clean Si(001)-2×1 with rebonded SB steps, reaction PH3(g) → PH2* + H* (dissociative adsorption) at two neighbouring rebonded atoms at a step's foot (bare Si and bare Si), 4.73 nm² cell; r²SCAN+rVV10 (remark: other bonds change too; the steps were kept buckled, though a level form with spins is lower in some methods); d(P–Si) at the TS (bond formed) 2.26 Å; d(H–Si) at the TS (bond formed) 1.95 Å; TS bond length of the P–H bond that is cleaved 1.63 Å; lower bound on the magnitude of the imaginary frequency at the transition state 735 cm⁻¹